Computed values

Formula, Space group, System, Method, Remark, Result
TiN(111) with a complete NH monolayer at the would-be N positions, -, "F atom (bonded to Hf; accepting an H bond from N; one of 4 alike) of intact adsorbed HfF4, coverage 1.08 per nm²", r2SCAN+rVV10, an idealized termination, "r(F-Hf) 1.98 angstrom; H-bond distance as acceptor, measured to the H on the donor N 1.86 angstrom; Δz above the uppermost heavy atom of the adsorbate-free surface 2.5 angstrom"
Ba-doped tetragonal (P42/nmc) Hf0.75Zr0.25O2 with Ba on 3.12% of cation sites and compensating vacancies on 1.56% of O sites, -, "stress-free, one quasi-random Hf23Zr8BaO63 cell", PBEsol, "the same calculation in r2SCAN+rVV10 missed its lab check; the tetragonal cell is distorted, and is tetragonal only on average", ΔE vs. Pca2_1 42.1 meV per formula unit
solid Ni(S2CNEt2)2, -, "molecular crystal, space group P21/c, 2 formula units per primitive cell", rev-vdW-DF2, "this method missed its lab check on differences between like compounds; melting and decomposition are ignored; this method overstates metal-organics' vapor pressures, on average over tenfold; this functional's sublimation energies depend on the pseudopotentials", decimal logarithm of the saturated vapour pressure in Pa at 225 °C 0.8
the gas-phase dissociative electron attachment e⁻ + AlH(NiPr2) → Al(NiPr2) + H⁻, -, -, CCSD(T)//ωB97X-D3(BJ), not checked against measurements, thermodynamic threshold energy at 0 K 1.02 eV
F/Ge(100)-(2×1) with F-Ge-Ge-F dimers, -, "etch step (*Ge)2GeF2 + H2O(g) → (*Ge)GeF2(OH) + *GeH (H2O breaking the Ge-Ge back bond; once the site has reacted with 1 F2), 1.28 nm² cell", r2SCAN+rVV10, "its k-points omit Γ, so the gap may be too wide", "highest occupied level of the slab relative to the vacuum level before reaction -7.32 eV; energy of the lowest unoccupied state of the initial slab, referenced to vacuum -5.97 eV"
a 4-atom Re cluster on α-cristobalite SiO2(101) with 4.9 F per nm², -, "lowest form found, unreacted with the surface", rev-vdW-DF2, the same calculation in r2SCAN+rVV10 missed its lab check; rests on an intact structure that is metastable against reacting with the surface, "average adatom–adatom binding energy per atom of the cluster, isolated-adatom reference (positive = attractive) 3.42 eV; single-atom removal energy, referenced to an isolated adatom on the surface 5.57 eV; energy per metal atom referenced to the bulk phase of the metal 4.51 eV; per-atom atomization energy of the supported cluster, to free atoms and the bare surface 3.58 eV"
Ru(C6H6)(chd) adsorbed on Ru(10-15) precovered with 5.9 O per nm², -, "1.69 nm² cell, chd: 1,3-cyclohexadiene", RPBE//rev-vdW-DF2, "the same calculation in rev-vdW-DF2 missed its lab check on clean surfaces; the layer rearranges into a higher form than its reference, and a lower one may exist; an adsorbate's ring lies on the surface, and has nearly left its metal; an adsorbed state may be short-lived; the search may have missed a lower arrangement of the layer", ΔΔE_ads vs. clean surface (positive = weaker binding) 0.98 eV
"SiCl4* dissociation to SiCl3* + Cl* over F-precovered (13.2 nm⁻²), Si-terminated C54-TiSi2(111)", -, 1.36 nm² cell, rev-vdW-DF2, "this method missed its lab check on clean surfaces' barriers; the layer has a lower arrangement that the search missed; the barrier may be too high, as the path starts above the reactants' lowest state; the surface itself rearranges; counts from the reactant's rearranged layer; the top may be too high, as its layer is in a higher form than the reactant's; the search may have missed a lower arrangement of the layer; may include a further rebuilding of the surface; the layer is metastable", "transition-state level on the energy profile, with the gas-phase reactant as zero 2.47 eV; transition-state energy relative to that on the clean surface, both referenced to the gas phase 2.25 eV"
an extra Zr atom in amorphous HfO2, -, mean over cells' lowest sites, r2SCAN, "not checked against measurements; a learned potential made the glass; charge or spin leaves the guest in some cells; a charge between them is left out, as it didn't stay on the guest", trap level Et − Ev (3+/+) 3.38 eV
uncovered Co(0001) surface, -, "reaction WCl5 → WCl4* + Cl* (dissociative adsorption), 0.84 nm² cell", RPBE//r2SCAN+rVV10, not checked against measurements; its electronic state is in doubt, "adsorption energy prior to reaction, negative for binding -1.58 eV; overall reaction energy, from the separated reactants to the product -1.63 eV; E(product, best site found) − E(separated reactants) -2.02 eV"
Cl* on Al/Ni-terminated NiAl(110) bearing 7.5 Cl* per nm², -, 0.94 nm² cell, optB88-vdW//rev-vdW-DF2, the same calculation in rev-vdW-DF2 missed its lab check on clean surfaces, E_ads (negative if bound) -3.60 eV; ΔΔE_ads vs. clean surface (positive = weaker binding) -0.31 eV
molecular O2 at an interstitial site in a-InGaZnO4, -, mean over sites beside voids, r2SCAN + transition-state theory, a learned potential made the glass; not checked against measurements; it may sooner change its charge at most sites; a lower hop is often missed; one hop doesn't show how mobile it is, lg of the lowest-barrier O2 hop rate in s⁻¹ at 100 °C and charge 0 -13.9; lg of the lowest-barrier O2 hop rate in s⁻¹ at 250 °C and charge 0 -6.5; lg of the lowest-barrier O2 hop rate in s⁻¹ at 400 °C and charge 0 -2.3
S_O substitutional defect near the interface of amorphous HfO2 on 1L MoS2, -, "0.9 Å into the amorphous HfO2 from interface 2, at a site bonded to 3 Hf", HSE06+D3(BJ), one site in one model; a metastable level; includes a wider rearrangement of the stack; this method missed its lab check, defect level (+1/0) above the valence band edge of monolayer MoS2 0.94 eV; trap depth ε(+1/0) below the monolayer MoS2 CBM 1.18 eV; +1/0 trap level above the valence band edge of amorphous HfO2 1.85 eV; energy from the +1/0 transition level up to the amorphous HfO2 CBM 3.70 eV
silicon-I, -, "Rh on a lattice site (Rh_{Si}), neutral, 1 unpaired electron, 1e20 defects/cm³", HSE06 (partly with r2SCAN force constants) + T-matrix and Boltzmann transport, "the same calculation in r2SCAN missed its lab check; leaves out scattering by the defect's spin or reorientation; rough, as its electronic state depends on the k-points", LTC at 300 K with a 20 nm boundary MFP 12.5 W/m-K; LTC at 300 K with a 100 nm boundary MFP 22.2 W/m-K; LTC at 300 K with a 1000 nm boundary MFP 29.1 W/m-K
single Pt adatom at an A step (with a square microfacet) of Zr(0001), -, -, RPBE, the same calculation in r2SCAN+rVV10 missed its lab check on barriers; the program warned about an electronic state; the slab's magnetism may be an artefact, "Ed on the upper terrace (hop mechanism) 0.324 eV; hopping activation energy along the base of the step 0.528 eV; Ea for step descent by hopping (initial state at the upper step edge) 1.078 eV; excess energy of the hop-down transition state over the terrace-hop transition state 0.875 eV; activation energy for step descent via the exchange mechanism, starting at the upper edge 0.502 eV; Schwoebel barrier for exchange at the step edge (descent saddle less terrace saddle) 0.299 eV"
o-hafnium oxide, Pca21, "pair made of a N atom occupying an O lattice site and a Ta atom occupying a Hf lattice site (N_{O}–Ta_{Hf}), in its lowest form at each charge", HSE06, the supercell may bias an open shell's anisotropy; not checked against measurements, "minimum principal component of the elastic dipole tensor, charge state -1, Fermi level at the valence band maximum (positive for expansion) -1.9 eV; intermediate principal value of the elastic dipole tensor (positive = expansive) for charge state -1, Fermi level at the VBM 3.5 eV; largest principal value of the elastic dipole tensor in charge state -1 with the Fermi level at the VBM (positive for lattice expansion) 4.9 eV"